{"formula": "orthorhombic HfZr5GaBi2", "sg": "Amm2, no. 38", "xc": "HSE12s", "computed bandgap energy [eV]": 0.00}